formula  symmetry  functional  formation energy [eV/atom]  experimental value
PS  C2/m  HSE06+D3  -0.09  P4S4 (phase not stated): formation enthalpy -170.5 kJ/mol (298 K)